Calculated properties

Compound	Case	Theory	Remark	Mo 3d5/2 binding energy (referenced to the Fermi level, calibrated to one measured line) [eV]	Mo 3d5/2 CLS relative to the substrate component [eV]	Initial-state contribution to the substrate-referenced molybdenum 3d5/2 binding-energy shift [eV]	Mo 3d5/2 core-level shift from the substrate line (final-state part only) [eV]
bare Mo(110)	surface Mo atom (bonded to 10 Mo, and to O of the adsorbate; 0.4 Å above the adsorbate-free surface's top heavy atom) beside intact adsorbed MoO2Cl2, coverage 0.89 per nm²	r2SCAN ΔSCF on r2SCAN+rVV10 geometries	its lab check passed, but had no case like this; partly dissociated, with a bond stretched by over 18%; at best metastable, as a reacted form is lower	228.30	0.41	0.55	-0.14